Calculated properties

At the r2SCAN ΔSCF level, Sr_Zr-Ga_Zr in baddeleyite (zirconia) (charge -3, atom: Sr with 7 O at 2.30 to 2.54 Å, part of the defect) (remark: such values missed their lab check, which had only other elements) shows a core-level Sr 3d binding-energy shift (relative to Sr on Zr's site at charge -2) of 0.14 eV, an initial-state part of the Sr 3d shift (relative to Sr on Zr's site at charge -2) of 0.12 eV and a final-state (screening) part of the Sr 3d shift (relative to Sr on Zr's site at charge -2) of 0.02 eV.